compound  space group  case  functional  result
Bi₂S₂Se  -  As substitutional on Se (As_Se) in a sheet, 1/7 substitution  r²SCAN  lattice parameter along the a axis 4.078 Å; z_max − z_min of the atomic positions 6.763 Å; average nearest-neighbor distance at the 6-coordinate dopant site 3.017 Å; change in the in-plane area per atom 0.004 %
MoLuO₄Cl(010) slab  P1̄, no. 2  slab thickness = 11.9 Å  HISS+SOC  theoretical energy gap 4.65 eV
YbBi2O4I  P4/mmm  neutral I-on-Yb antisite, 32-atom cell, from the pure elements  PBEsol  formation energy 8.35 eV
YCu3Ga2  P63/mmc  -  PBEsol  DOS near E_F (about ±0.4 eV) 0.437 states/eV per atom